First-principles data

formula	case	functional	remark	closest sodium–tellurium distance, charge state -3 [Å]	displacement of Na from the lattice site in charge state -3 [Å]
hexagonal molybdenum(IV) telluride	Na-for-Mo substitution (Na$_{\mathrm{Mo}}$)	DD-RSH-CAM	this charge state isn't settled	2.87	0.08